Calculated properties

ordered Sn₀.₅Ge₀.₅O₂ (space group P2₁/c) (ε_biax = +1% in the (001) plane) was studied in PET-MAD-S 1.6 (machine-learned potential), where its volume equals 10.8 Å³/atom.
Within PW91, a freestanding sheet of GeSSe (remark: doubtful: the gap is so narrow that the bands may be crossed or inverted) is found to have a theoretical band gap of 0.08 eV.